First-principles data

Task: estimate the DFT (PBEsol) result for an orthorhombic ordered Cd0.5Zn0.5Se(100) slab (No. 31) (4.1-Å-thick slab).
Answer: specific surface energy 0.28 J/m^2

Q: What does HISS give for Sn_{Ga} (next to 1 In and 3 Se) in hexagonal ordered In0.5Ga0.5Se (No. 187) (1 in every 12 substituted) (remark: doubtful)?
A: The calculated maximum bandgap in the neighbourhood of the Fermi energy is 0.603 eV and the net μ_spin per cell is 1 μ_B.

Q: What does hybrid DFT (HSE06) give for a rhombohedral Ir3Pt(11-20) slab (No. 166) (5.5-Å-thick slab) (remark: doubtful: it includes the strain energy of another functional's geometry)?
A: The specific surface energy is 3.00 J/m^2.

Q: What does PBEsol+D3(BJ) give for a trigonal GaAlNP(11-20) slab (No. 156) (5.2-Å-thick slab)?
A: The calculated direct band gap is 1.253 eV.

Task: estimate the DFT (r2SCAN) result for hexagonal Sc3Pd2Al3Si (No. 189).
Answer: mean density of states in a window of roughly ±0.2 eV centred on E_F 0.373 states/eV per atom

Q: What does DFT (r2SCAN) give for a neutral Cu vacancy (site 3 of 3) in MgSc6Cu5 (Cmmm) (36-atom cell, from the pure elements)?
A: The formation energy is 1.14 eV.

Q: What does DFT (r2SCAN) give for a neutral Se vacancy (next to 1 Ag and 3 In) in AgIn4SbSe8 (R3m) (28-atom cell, from the pure elements)?
A: The formation energy is 2.72 eV.

Task: estimate the hybrid DFT (HSE06) result for an orthorhombic TiCu4(001) slab (No. 62) (6.4-Å-thick slab).
Answer: mean density of states in a window of roughly ±0.2 eV centred on E_F 0.317 states/eV per atom

Q: What does DFT (r2SCAN) give for a rhombohedral Pt2NiSi4(11-20) slab (No. 166) (7.5-Å-thick slab)?
A: The electron work function is 4.98 eV.

Task: estimate the hybrid DFT (HSE06) result for neutral Sb_{Al} (next to 4 Sb) in orthorhombic ordered AlP0.4Sb0.6 (No. 44) (30-site supercell).
Answer: calculated maximum bandgap in the neighbourhood of the Fermi energy 0.409 eV and calculated E_gap (HOMO-LUMO) 0.237 eV

Q: What does DFT (PBEsol) give for a neutral Zr vacancy (site 1 of 2) in HfZr3O8 (C222) (36-atom cell)?
A: The net μ_spin per cell is 4 μ_B and the maximum local spin moment is 0.656 μ_B.

Task: estimate the DFT (r2SCAN) result for a (001) slab of orthorhombic TiO2 (titanium dioxide) (No. 62) (13.6-Å-thick slab).
Answer: average nearest-neighbor distance ⟨d_NN⟩ 1.840 Å, vertical distance between the film's topmost and bottommost nuclei 12.33 Å and shortest interatomic distance 1.780 Å

Q: What does DFT (LDA) give for neutral V_{Cr} in triclinic MnCr2S4 (manganese thiochromite) (No. 2) (28-atom simulation cell, with respect to the elemental phases) (remark: doubtful: it includes the strain energy of another functional's geometry)?
A: The formation energy is 1.39 eV.

Q: What does DFT (r2SCAN) give for trigonal BaSr3Ir2O9 (No. 164) (remark: doubtful: the cell and its end members may not have kept one structure)?
A: The ΔE_mix vs. P-3m1 Ba4Ir2O9 and P-3m1 Sr4Ir2O9 is 43.62 meV atom⁻¹.

Q: What does EV93 give for a neutral Mn-on-Ni antisite in MnNiF6 (R-3) (32-atom cell)?
A: The net μ_spin per cell is 23 μ_B and the maximum local spin moment is 4.122 μ_B.

Task: estimate the rVV10 result for neutral V_{Sn} (site 4 of 4) in monoclinic ordered SnS1.75Te0.25 (No. 6) (24-site supercell).
Answer: mean density of states in a window of roughly ±0.4 eV centred on E_F 0.159 states/eV per atom

Task: estimate the DFT (PBEsol) result for Ti_{W} in tetragonal WFeCo2 (No. 123) (1 in every 8 substituted).
Answer: substitution energy -0.85 eV

Task: estimate the DFT (LDA) result for neutral Ru_{Al} in rhombohedral TiNb2Ru4Al (No. 166) (32-site supercell).
Answer: mean density of states in a window of roughly ±0.4 eV centred on E_F 0.522 states/eV per atom

Task: estimate the DFT (PBEsol) result for orthorhombic Mn6Co5Ge (No. 65).
Answer: lattice parameter along the a axis 4.019 Å, cell parameter along the b axis 12.07 Å, lattice constant c 5.700 Å, crystal density 8.372 g cm⁻³, average nearest-neighbor distance ⟨d_NN⟩ 2.441 Å and shortest interatomic distance 2.431 Å

Task: estimate the DFT (r2SCAN) result for an orthorhombic IrIn2BiO8(010) slab (No. 65) (6.9-Å-thick slab) (remark: not the ground state).
Answer: EA 6.14 eV

Task: estimate the DFT (PBEsol) result for orthorhombic V2FePt3 (No. 65) (remark: not the ground state).
Answer: bulk modulus K 241 GPa

Task: estimate the r2SCAN-L result for monoclinic V5Al2 (No. 12).
Answer: calculated energy band gap 0.00 eV

Q: What does SevenNet-0 (machine-learned potential) give for orthorhombic Ti3Ru (No. 63)?
A: The shear modulus (VRH average) is 17.71 GPa, the isotropic Young's modulus in the Voigt–Reuss–Hill (VRH) scheme is 50.84 GPa, the Poisson's ratio from the Hill-averaged bulk and shear moduli is 0.435, the polycrystalline longitudinal sound velocity is 4.924 km s⁻¹, the polycrystalline transverse sound velocity is 1.669 km s⁻¹ and the θ_D from the mean sound velocity is 224.4 K.

Q: What does SevenNet-l3i5 (machine-learned potential) give for neutral V_{Al} (next to 8 Al and 2 Rh) in triclinic CaRhAl11 (No. 2) (26-atom simulation cell, with respect to the elemental phases)?
A: The formation energy is 0.23 eV.

Q: What does PET-OMat-S (machine-learned potential) give for Tl substituting for Cd in UCdO4 (R-3m) (1 in 4)?
A: The substitution energy is 1.37 eV.

Q: What does vdW-DF2 give for a film with its surfaces parallel to the (11-20) planes of Mg2Pd3Sb (≈9-Å-thick layer, indices in the ordered crystal's lattice basis)?
A: The mean density of states in a window of roughly ±0.2 eV centred on E_F is 0.358 states/eV per atom.

Q: What does optPBE-vdW give for BaCuSn (C2/m)?
A: The calculated energy band gap is 0.00 eV.

Q: What does hybrid DFT (HSE06) give for the (001) surface of Y2Te3 (Fddd) (6.4 Å film)?
A: The specific surface energy is 0.41 J/m^2.

Task: estimate the DFT (r2SCAN) result for Pb_{Ag} in a sheet of Ag2HfCl6 (1 in every 8 substituted) (remark: doubtful: the moment doesn't fit the electron count, so bands are partly filled on this k-mesh).
Answer: net μ_spin per cell 0.500 μ_B and maximum local spin moment 0.069 μ_B

Q: What does r2SCAN+rVV10 give for neutral S_{Se} (site 2 of 8) in trigonal TiSn4S2Se8 (No. 156) (60-atom simulation cell, with respect to the elemental phases) (remark: doubtful: it includes the strain energy of another functional's geometry)?
A: The formation energy is -0.23 eV.

Q: What does PET-MAD-S 1.6 (machine-learned potential) give for trigonal Sc2Ir3Ga (No. 164)?
A: The average volume per atom is 15.6 A^3/atom.

Q: What does DFT (LDA) give for monoclinic ordered Si0.5Ge0.3125Sn0.1875 (No. 8)?
A: The mean density of states in a window of roughly ±0.4 eV centred on E_F is 0.104 states/eV per atom.